DFT results

rutile SnO2 (P42/mnm), C on O's site, charge -1, spin 1/2, about C2v symmetry, nucleus: Sn with 6 O at 2.03 to 2.07 Å, 4.85 Å from the atom with the most spin, mean of 4 alike; HSE06 (remark: rough, as it's sensitive to the k-mesh; the isotropic part lacks core polarization); isotropic ¹¹⁹Sn hyperfine coupling constant A$_{iso}$ -24.1 MHz; anisotropic ¹¹⁹Sn hyperfine coupling constant b (A∥ = a + 2b) -1.57 MHz